Simulation summary

A 2D sheet of MoTlOI<sub>4</sub> in C2 (1L) was studied in r²SCAN+rVV10 (remark: not the ground state), where its energy of cleavage equals 0.3 J m⁻².

Neutral V<sub>Pd</sub> (site 2 of 3) in Mg<sub>4</sub>NbPd<sub>5</sub> in P4/mmm (40-atom simulation cell) was studied in r²SCAN, where its average nearest-neighbor outward relaxation at the defect site equals -0.023 angstrom and its maximum change in position of a host atom equals 0.067 angstrom.

Neutral V<sub>Hf</sub> (site 1 of 2) in Hf<sub>2</sub>Se<sub>3</sub> in P2<sub>1</sub>/m (30-atom simulation cell, Se-rich chemical potentials) was studied in GGA-PBEsol (remark: doubtful: it relaxed to a cell whose proportions differ from the given one's by over 8%), where its E<sub>f</sub> equals -1.2 eV.

Ag4Si2SeSTe4 in Cm was studied in GGA-PBEsol (remark: doubtful: the gap is so narrow that the bands may be inverted), where its conduction-band effective mass equals 0.09 m0.

A 2D sheet of TeSe<sub>2</sub> in R-3m (N = 3 layers) was studied in HSE06+D3, where its mean nearest-neighbour (NN) spacing equals 2.789 angstrom, its out-of-plane distance between the outermost atoms equals 16.09 angstrom and its mean interlayer d-spacing equals 6.407 angstrom.

Sc<sub>2</sub>Pd<sub>2</sub>Sn(100) in P4/mbm (film thickness 7.5 Å) was studied in r²SCAN+SOC, where its work function φ equals 3.6 eV.

ordered Rb<sub>0.5</sub>K<sub>0.5</sub>Au in Amm2 was studied in PET-MAD-S 1.6 (machine-learned potential), where its volume equals 34 Å3/atom.

Within r²SCAN, Cu<sub>2</sub>GaAlSe<sub>4</sub> in I-42m is found to have an a of 5.544 angstrom and a length of lattice vector c of 11.29 angstrom.

Within r²SCAN+SOC, the (11-20) surface of Ru3PtAl4 in R-3m (6.3 Å film) is found to have a work function φ of 4.8 eV.

SrScHfPt<sub>2</sub> in I-4m2 was studied in r²SCAN, where its a equals 4.575 angstrom, its length of lattice vector c equals 11.14 angstrom, its calculated density equals 9.987 g cm⁻³, its mean nearest-neighbour (NN) spacing equals 2.861 angstrom and its separation of the closest pair of atoms equals 2.700 angstrom.

Within GGA-PBEsol, RbO<sub>4</sub>Br in Pnma is found to have a computed largest eigenvalue gap in the neighborhood of the Fermi level of 3.468 eV and a computed ε(lowest unoccupied) − ε(highest occupied) of 3.468 eV.

Within HSE, neutral V<sub>S</sub> (site 3 of 5) in Cd<sub>2</sub>Zn<sub>6</sub>S<sub>5</sub>Se<sub>3</sub> in P3m1 (48-atom simulation cell) is found to have an average nearest-neighbor outward relaxation at the defect site of -0.210 angstrom and a maximum change in position of a host atom of 0.701 angstrom.